First-principles data

[DD-r2SCAN] wurtzite GaN [P63mc], O on N's site next to a vacancy of Ga, net spin 1 μB at charge +1 and 2 μB at charge 0 (remark: the spin is unsure; may be a broken-symmetry spin state): E(+/0) - E_VBM = 1.16 eV, E_CBM - E(+/0) = 2.53 eV
[HSE06] cubic CdTe, point defect Ni_{Cd} (remark: spin-orbit coupling matters here, and is left out; less sure for a partly filled d or f shell; this method missed its lab check): E(0/-) - E_VBM = 1.04 eV, E_CBM - E(0/-) = 0.53 eV [observed: CdTe (F-43m): defect level below the conduction band 0.92 eV (for Ni, deep acceptor, Cd site)]
[HISS] α-Al2O3, point defect Cl_{O}, total magnetic moment 1 μB for q = 0 and 0 μB for q = -1 (remark: one charge is never the lowest (negative U); this method missed its lab check): E(0/-) - E_VBM = 8.08 eV, E_CBM - E(0/-) = 1.36 eV
[r2SCAN] Si-I, point defect Cd_{Si}, total magnetic moment 1 μB for q = -1 and 0 μB for q = -2 (remark: this method missed its lab check): E(-/2-) - E_VBM = 0.63 eV, E_CBM - E(-/2-) = 0.15 eV [observed: Si (Fd-3m): defect level above the valence band 0.55 eV (for Cd, double acceptor, singly charged level), defect level below the conduction band 0.45 eV (for Cd, double acceptor, (-/--), substitutional)]
[HSE06] Al8As7Sb [No. 216], point defect Ta_{Al}, site 16e of an ordered alloy, 4 As neighbours, ⟨d⟩ = 2.48 Å (remark: spin-orbit coupling matters here, and is left out; less sure for a partly filled d or f shell; a charge may not be stable): E(2+/+) - E_VBM = 0.16 eV, E_CBM - E(2+/+) = 1.51 eV
[G0W0 from r2SCAN + r2SCAN relaxation energies] ferroelectric LiNbO3 [R3c], Ag on Nb's site (remark: less sure for a partly filled d or f shell; a charge may not be stable; the host's gap is unsure; not converged with the cell's size; not checked against measurements): E(0/-) - E_VBM = 1.76 eV
[HSE06] stibnite S3Sb2, point defect Na_{Sb}, Wyckoff position 4c, coordinated by 6 S at an average distance of 2.84 Å: E(2+/0) - E_VBM = 0.34 eV, E_CBM - E(2+/0) = 1.50 eV
[DD-RSH-CAM] CdI2-type HfS2, point defect Bi_{Hf} (remark: spin-orbit coupling matters here, and is left out; may be too shallow; a less sure level; this method missed its lab check): E(0/-) - E_VBM = 0.47 eV, E_CBM - E(0/-) = 1.59 eV